Simulation summary

With r2SCAN + Boltzmann transport with a constant mean free path, we obtain for K1 Nb4 O6 (space group P4/mmm, no. 123) (r2SCAN-optimized geometry) (remark: this method missed its lab check) an apparent carrier concentration from the magnitude of the mean Hall coefficient at 295 K of 3.52 ×10²² cm⁻³ and a Hall mobility at 295 K divided by the mean free path in nm of 0.889 cm²/Vs.
Calculations on Ba3 Cd2 Sb4 (space group C2/m, no. 12) (r2SCAN-optimized geometry with lattice parameters b < c < a) with LAK + Boltzmann transport with a constant mean free path (remark: the same calculation in r2SCAN missed its lab check; without dispersion, so weakly bound layers or chains may lie too far apart; its Fermi surface is small, so slight doping could change this greatly; so anisotropic that a polycrystal's value can lie far from the mean) yield an apparent carrier concentration from the magnitude of the mean Hall coefficient at 295 K of 0.0579 ×10²² cm⁻³ and a Hall mobility at 295 K divided by the mean free path in nm of 5.07 cm²/Vs.
With r2SCAN + Boltzmann transport with a constant mean free path, we obtain for Cu4 Lu3 Si4 (space group Immm, no. 71) (structure optimized with r2SCAN, axes chosen so that c > b > a) (remark: this method missed its lab check; so anisotropic that a polycrystal's value can lie far from the mean) an apparent carrier concentration from the magnitude of the mean Hall coefficient at 295 K of 0.871 ×10²² cm⁻³ and a Hall mobility at 295 K divided by the mean free path in nm of 2.57 cm²/Vs.
With HSE06 + Boltzmann transport with a constant mean free path, we obtain for Ag2 Ba1 Ge2 (space group I4/mmm, no. 139) (r2SCAN-optimized geometry) (remark: the same calculation in r2SCAN missed its lab check) an apparent carrier concentration from the magnitude of the mean Hall coefficient at 295 K of 19.3 ×10²² cm⁻³ and a Hall mobility at 295 K divided by the mean free path in nm of 0.210 cm²/Vs.
Calculations on CrB-type YSi (structure optimized with r2SCAN, axes chosen so that b > a > c) with r2SCAN + Boltzmann transport with a constant mean free path (remark: this method missed its lab check; so anisotropic that a polycrystal's value can lie far from the mean) yield an apparent carrier concentration from the magnitude of the mean Hall coefficient at 295 K of 5.11 ×10²² cm⁻³ and a Hall mobility at 295 K divided by the mean free path in nm of 0.687 cm²/Vs.
Calculations on D03 Ni3Sb (r2SCAN-optimized geometry) with LAK + Boltzmann transport with a constant mean free path (remark: the same calculation in r2SCAN missed its lab check; the lattice has imaginary phonons at 295 K in one or more functionals) yield an apparent carrier concentration from the magnitude of the mean Hall coefficient at 295 K of 41.0 ×10²² cm⁻³ and a Hall mobility at 295 K divided by the mean free path in nm of 0.224 cm²/Vs.
With r2SCAN with spin–orbit coupling + Boltzmann transport with a constant mean free path, we obtain for Ni4 P2 Zr1 (space group P42/mnm, no. 136) (r2SCAN-optimized geometry) (remark: the same calculation in r2SCAN missed its lab check) an apparent carrier concentration from the magnitude of the mean Hall coefficient at 295 K of 12.9 ×10²² cm⁻³ and a Hall mobility at 295 K divided by the mean free path in nm of 0.394 cm²/Vs.
With r2SCAN + Boltzmann transport with a constant mean free path, we obtain for Sn4 Sr1 (space group Cmcm, no. 63) (structure optimized with r2SCAN, axes chosen so that b > c > a) (remark: this method missed its lab check; the bands' parts of the mean Hall coefficient nearly cancel, so unequal scattering could change even its sign) an apparent carrier concentration from the magnitude of the mean Hall coefficient at 295 K of 7.18 ×10²² cm⁻³ and a Hall mobility at 295 K divided by the mean free path in nm of 0.593 cm²/Vs.
With r2SCAN + Boltzmann transport with a constant mean free path, we obtain for MoSi2-type Hf2Cu (space group I4/mmm) (r2SCAN structure) (remark: this method missed its lab check; the bands' parts of the mean Hall coefficient nearly cancel, so unequal scattering could change even its sign) an apparent carrier concentration from the magnitude of the mean Hall coefficient at 295 K of 72.8 ×10²² cm⁻³ and a Hall mobility at 295 K divided by the mean free path in nm of 0.0469 cm²/Vs.
With LAK + Boltzmann transport with a constant mean free path, we obtain for rock-salt LuTe (space group Fm-3m) (r2SCAN structure) (remark: the same calculation in r2SCAN missed its lab check; without dispersion, so weakly bound layers or chains may lie too far apart; the lattice has imaginary phonons at 295 K in one or more functionals) an apparent carrier concentration from the magnitude of the mean Hall coefficient at 295 K of 2.31 ×10²² cm⁻³ and a Hall mobility at 295 K divided by the mean free path in nm of 2.35 cm²/Vs.
With r2SCAN with spin–orbit coupling + Boltzmann transport with a constant mean free path, we obtain for orthorhombic Cu2GeSe3 (space group Imm2, no. 44) (structure optimized with r2SCAN, axes chosen so that b > c > a) (remark: the same calculation in r2SCAN missed its lab check; it has a gap, or nearly one, in some functional, so may be no metal; so anisotropic that a polycrystal's value can lie far from the mean) an apparent carrier concentration from the magnitude of the mean Hall coefficient at 295 K of 0.149 ×10²² cm⁻³ and a Hall mobility at 295 K divided by the mean free path in nm of 3.32 cm²/Vs.
Calculations on rock-salt YS (r2SCAN-optimized geometry) with r2SCAN + Boltzmann transport with a constant mean free path (remark: this method missed its lab check) yield an apparent carrier concentration from the magnitude of the mean Hall coefficient at 295 K of 2.98 ×10²² cm⁻³ and a Hall mobility at 295 K divided by the mean free path in nm of 2.10 cm²/Vs.
Calculations on Au1 Lu2 (space group Pnma, no. 62) (relaxed using the r2SCAN functional, b the shortest axis and c the longest) with PBEsol + Boltzmann transport with a constant mean free path (remark: the same calculation in r2SCAN missed its lab check; the mean Hall coefficient's sign depends on the scattering that is assumed) yield an apparent carrier concentration from the magnitude of the mean Hall coefficient at 295 K of 2.60 ×10²² cm⁻³ and a Hall mobility at 295 K divided by the mean free path in nm of 0.818 cm²/Vs.
Calculations on Ba3 Ge2 N2 (space group P21/m, no. 11) (relaxed using the r2SCAN functional, b the shortest axis and c the longest) with r2SCAN + Boltzmann transport with a constant mean free path (remark: this method missed its lab check; without dispersion, so weakly bound layers or chains may lie too far apart; so anisotropic that a polycrystal's value can lie far from the mean; numerically unsure, as it hardly conducts in one direction) yield an apparent carrier concentration from the magnitude of the mean Hall coefficient at 295 K of 0.989 ×10²² cm⁻³.
Calculations on La4 Rh3 (space group I-43d, no. 220) (r2SCAN-optimized geometry) with r2SCAN + Boltzmann transport with a constant mean free path (remark: this method missed its lab check; the bands' parts of the mean Hall coefficient nearly cancel, so unequal scattering could change even its sign) yield an apparent carrier concentration from the magnitude of the mean Hall coefficient at 295 K of 4.03 ×10²² cm⁻³ and a Hall mobility at 295 K divided by the mean free path in nm of 0.615 cm²/Vs.
Calculations on beta-LuAlB4 (structure optimized with r2SCAN, axes chosen so that b > a > c) with PBEsol + Boltzmann transport with a constant mean free path (remark: the same calculation in r2SCAN missed its lab check; so anisotropic that a polycrystal's value can lie far from the mean) yield an apparent carrier concentration from the magnitude of the mean Hall coefficient at 295 K of 6.54 ×10²² cm⁻³ and a Hall mobility at 295 K divided by the mean free path in nm of 0.438 cm²/Vs.